K2AcReO6 (space group Fm-3m, no. 225); hybrid DFT (HSE06); calculated smallest direct gap: 3.04 eV; calculated SOC-corrected band gap: 2.99 eV; calculated min. direct gap (incl. SOC): 3.01 eV
Sr2CePuO6 (space group P21/c, no. 14); hybrid DFT (HSE06); calculated smallest direct gap: 3.07 eV
C18H24MgN2O10 (space group P-1, no. 2); hybrid DFT (HSE06); calculated smallest direct gap: 4.18 eV; calculated SOC-corrected band gap: 4.17 eV
Mn2GeS4 (space group Pnma, no. 62); hybrid DFT (HSE06); calculated smallest direct gap: 2.20 eV
NaBa4Ge3S10Cl (space group P63); hybrid DFT (HSE06); calculated smallest direct gap: 3.06 eV; calculated SOC-corrected band gap: 3.00 eV [measured: band gap 3.49 eV]
Mg2InTaN4 (space group I-42m, no. 121); hybrid DFT (HSE06); calculated smallest direct gap: 3.74 eV; calculated SOC-corrected band gap: 3.16 eV; calculated min. direct gap (incl. SOC): 3.66 eV
K2PtTe3O12 (space group R-3m, no. 166); hybrid DFT (HSE06); calculated smallest direct gap: 2.82 eV; calculated SOC-corrected band gap: 2.67 eV; calculated min. direct gap (incl. SOC): 2.67 eV
Rb2MgThSe4 (space group P2/m, no. 10); hybrid DFT (HSE06); calculated smallest direct gap: 2.63 eV; calculated SOC-corrected band gap: 2.56 eV; calculated min. direct gap (incl. SOC): 2.56 eV